1. interstitial H near the interfaces of SiO2 on 4H-SiC(0001) and (000-1), 4.1 Å into the amorphous SiO2 from interface 2, the C face, (000-1), of 4H-SiC against SiO2, bonded to 1 O at charge +1, bonded to 1 Si at charge -1: hybrid DFT (HSE06) (remark: one site in one model; a metastable level; this method missed its lab check) transition level above valence band of 4H-SiC (+1/0) 3.09 eV, transition level below conduction band of 4H-SiC (+1/0) 0.04 eV, transition level above valence band of amorphous SiO2 (+1/0) 5.29 eV, transition level below conduction band of amorphous SiO2 (+1/0) 2.18 eV, transition level above valence band of 4H-SiC (0/-1) 2.16 eV, transition level below conduction band of 4H-SiC (0/-1) 0.97 eV